Al(100) + 9.4 Br/nm² (adsorbed on the bare surface), surface unit cell of 1.27 nm²
functional: r2SCAN+rVV10
remark: a rebuilt layer, which a real surface needn't reach; from a provisional projection
⟨ICOHP⟩ of intact Al–Al back bonds, before modification, surface Al sites taking up 1 added Br: -1.96 eV
back-bond strength as mean ICOHP after modification, intact Al–Al bonds of surface Al bonded to 1 added Br: -2.17 eV